DFT results

compound, system, theory, remark, result
bare monoclinic-phase ZrO2 (-111) substrate, "F atom (in F3S; bonded to S) of reacted SF4 (split into F3S (on O and Zr) and F (on Zr)), adsorbed at a surface density of 0.75 × 10¹⁴ per cm²", PBEsol ΔSCF on r2SCAN+rVV10 geometries, "its lab check passed, but had no case like this; other products may be lower", BE(F 1s) relative to E_vac of the surface prior to adsorption (single-line experimental calibration) 692.58 eV
reactant complex of the gas-phase protolysis ScCp2Cl + HCOOH → Sc(HCOO)CpCl + CpH, singlet spin state, ωB97X-D3(BJ), -, entropy change from the isolated reactants at 298 K and 1 bar -181.2 J/(mol K); Cl···H separation in the additional bonding contact between the reactants 1.94 Å; order of the additional chlorine-hydrogen bond between the two reacting species from Mayer analysis 0.21; Σq_Hirshfeld (atoms of reactant 1) -0.11 e